First-principles data

[r2SCAN+rVV10] Mo2PtCuS6 (P3m1, #156) (remark: the magnetic order is undecided): max. atomic moment = 0.33 μB, spontaneous magnetization = 0.04 T, magnitude of the spin polarization at the Fermi level = 7 %, magnetic energy difference ΔE = E_other − EFM (lowest-energy other order) = 0.0 meV per magnetic atom
[DFT (r2SCAN)] NbVSe8 (P422): max. atomic moment = 1.11 μB, spontaneous magnetization = 0.00 T, magnitude of the spin polarization at the Fermi level = 0.00 %, magnetic energy difference ΔE = E_other − EFM (lowest-energy other order) = -5 meV per magnetic atom
[DFT (r2SCAN)] NiB3 (Imma, #74): ΔEf = 0.21 eV per atom
[G0W0 from HSE06] Cs2CdSe3 (Cc), start: HSE06: lowest direct HSE06+G0W0 bandgap = 3.68 eV, G0W0 offset of the lowest direct gap above the band gap (HSE06 starting point) = 0.31 eV